[r2SCAN] Al₃GaPAsSb₂ (Amm2, no. 38): crystallographic density D_x = 4.106 g/cm³, average nearest-neighbor distance = 2.490 angstrom, length of lattice vector a = 4.150 angstrom, lattice constant b = 8.293 angstrom, c = 11.75 angstrom, mean interatomic distance between gallium and its 4 nearest neighbouring atoms = 2.545 angstrom
[r2SCAN] Li₂MgIr₃Ni₃Ga₃ (Imm2, no. 44): crystallographic density D_x = 11.05 g/cm³, average nearest-neighbor distance = 2.506 angstrom, length of lattice vector a = 4.139 angstrom, lattice constant b = 12.41 angstrom, c = 5.853 angstrom, mean interatomic distance between magnesium and its 8 nearest neighbouring atoms = 2.571 angstrom